DFT results

Formula; Functional; Remark; n-type barrier height [eV]; p-type barrier height [eV]; expt.
cubic Nb3Pt(111) contact on hexagonal BN(0001); r²SCAN+rVV10 with HSE06 band edges; this method failed a lab check: a barrier's change between two metals on one substrate; 1.92; 3.60; -
VPd3/Ge(100) Schottky junction; r²SCAN with HSE06 band edges; this method failed its lab check; 0.60; 0.06; -
TiZn2 on β-Ga2O3(001); r²SCAN with HSE06 band edges; this method failed its lab check; 0.04; 4.14; -
Ti2AlC/AlN(10-10) Schottky junction; r²SCAN with HSE06 band edges; this method failed its lab check; 2.40; 3.21; -
Ni/GaN(10-10) Schottky junction; r²SCAN with HSE06 band edges; this method failed its lab check; 1.30; 1.85; Ni on GaN: Schottky barrier for electrons 0.84 eV, Schottky barrier for holes 2.4 eV (chemically cleaned, air-exposed surface, I-V)
V4As3/CdSe(0001) Schottky junction; r²SCAN with HSE06 band edges; this method failed its lab check; -0.06; 1.47; -
cubic SrPd2(111) contact on hexagonal MoSe2(0001); r²SCAN+rVV10 with HSE06 band edges; this method failed a lab check: a barrier's change between two metals on one substrate; 0.35; 1.05; -
hexagonal LiPd(10-11) contact on triclinic In4Sn3O12(001); r²SCAN+rVV10 with HSE06 band edges; this method failed a lab check: a barrier's change between two metals on one substrate; -0.07; 2.85; -
Pm-3m HfIr3(110) on P4mm PbTiO3(100); r²SCAN+rVV10 with HSE06 band edges; this method failed a lab check: a barrier's change between two metals on one substrate; 0.36; 2.49; -
Pt3Pb/ZnO(000-1) Schottky junction; r²SCAN with HSE06 band edges; this method failed its lab check; 0.97; 1.53; -
LaPt5/β-Ga2O3(100) Schottky junction; r²SCAN with HSE06 band edges; this method failed its lab check; 0.41; 3.78; -
delafossite PtCoO2(01-12) contact on orthorhombic Sc2Se3(001); r²SCAN+rVV10 with HSE06 band edges; this method failed a lab check: a barrier's change between two metals on one substrate; 0.64; 0.61; -